{"formula": "gallium zinc oxide (amorphous, 5 Ga per 1 Zn)", "case": "Ga atom (bonded to 5 O at 1.87 to 2.16 Å), defect-free, melt-quenched sample 4", "xc": "LAK on r²SCAN geometries", "remark": "such values missed their lab check; a learned potential made the glass", "⁷¹Ga quadrupole coupling constant (C_Q) [MHz]": -17.3}
{"formula": "polar orthorhombic (Pca21) ZrO2 with La on 3.12% of the cation sites and H on 1.56% of the anion sites", "case": "stress-free, one quasi-random Zr31LaO63H cell, single domain, axis 1 the long one and 3 along the polarization as counted from fluorite", "xc": "PBEsol", "remark": "not checked against measurements", "elastic constant C44 [GPa]": 81, "elastic constant C55 [GPa]": 80, "elastic constant C66 [GPa]": 114}
{"formula": "Si:Se (Fd-3m, [Se] = 7.7×10²⁰ cm⁻³, 1.56% of Si sites)", "case": "periodic dopants in the neutral charge state, lattice vectors of the r2SCAN-relaxed undoped host, spin-orbit effects omitted", "xc": "TASK on r²SCAN geometries", "remark": "not checked against measurements; its carriers are neither clearly free nor bound", "theoretical mean height above the valence band edge of the impurity band in the forbidden gap [eV]": 0.98, "theoretical minimum energy E_min of the impurity-derived gap states (vs. VBM) [eV]": 0.52, "theoretical E_top − E_VBM for the impurity band in the gap [eV]": 1.16, "occupancy of the in-gap impurity band [%]": 93, "dopant (Se) contribution to the in-gap defect band [%]": 14, "weight of the in-gap impurity band on the neighbors of Se [%]": 37}
{"formula": "4H-SiC", "case": "vacancy–Cl defect pair (v(Si)–Cl(C)), on a hexagonal C lattice site and a quasi-cubic Si lattice site, total spin moment 1 μB in the 0 charge state and 0 μB in the -1 charge state", "xc": "HSE06", "(0/−1) charge transition level above the VBM [eV]": 1.91, "(0/−1) charge transition level below the CBM [eV]": 1.23}
{"formula": "surface reaction Al(CH3)3Cl_ads → Al(CH3)2Cl_ads + CH3_ads over Ru(0001)", "xc": "harmonic transition-state theory on RPBE//rev-vdW-DF2", "remark": "a bond is so stretched that an adsorbate may be little more than its pieces", "log10 of the rate constant of the forward reaction in s⁻¹ at 200 °C": 10.8, "log10 of the rate constant of the forward reaction in s⁻¹ at 300 °C": 11.1, "log10 of the rate constant of the forward reaction in s⁻¹ at 400 °C": 11.4}
{"formula": "rhombohedral BaTiO3", "case": "Ti-site Nb", "xc": "r2SCAN", "number of unpaired electrons in the +1 charge state": 0.0, "number of unpaired electrons in the 0 charge state": 1}
{"formula": "alpha-quartz SiO2", "case": "Zr–Ge defect pair (Zr(Si)–Ge(Si)), overall spin moment 0 μB when the defect charge is 0, 1 μB when it is -1", "xc": "DD-r²SCAN", "remark": "the same atoms are lower as another defect; the pair isn't bound at some charges; one vibration describes it poorly; from an extrapolated curve; such values missed their lab check", "Huang–Rhys factor in charge state -1, starting from the geometry of charge state 0": 150}
{"formula": "pristine Cu(111)", "case": "band of the symmetric Mo-C stretch of C bonded to Mo and O (mixed with the skeletal bend at C bonded to Mo and O; one mode per cell) at the reacting site after the step Mo(CO)6 → Mo(CO)5* + CO*, 0.9 nm² supercell", "xc": "r²SCAN+rVV10", "remark": "such values missed their lab check in r2SCAN+rVV10; the product may have lower forms", "harmonic frequency [cm-1]": 457}